First-principles data

beta-MoB₂ | r2SCAN | one-dimensional r.m.s. amplitude of vibration of molybdenum atoms at 0 K: 0.029 Å | one-dimensional r.m.s. amplitude of vibration of boron atoms at 0 K: 0.052 Å
CdAl₄Sb₄S (space group R3m, no. 160) | r2SCAN + SOC (remark: The undoped crystal's own electrons and holes change the coefficient by 10 μV/K or more up to 10¹⁸ per cm³ at 900 K, and the second set's often at heavier doping and lower temperature too. Those values hang on the gap, and on giving electrons and holes the same relaxation time. r2SCAN usually makes a gap too narrow. HSE06 gives these bands a gap of 1.14 eV) | σaa/τ at zero doping and T = 600 K: 0.00083 ×10¹⁸ per Ω m s | σaa/τ at zero doping and T = 900 K: 0.021 ×10¹⁸ per Ω m s | intrinsic σ/τ along c at 600 K: 0.00062 ×10¹⁸ per Ω m s | intrinsic σ/τ along c at 900 K: 0.014 ×10¹⁸ per Ω m s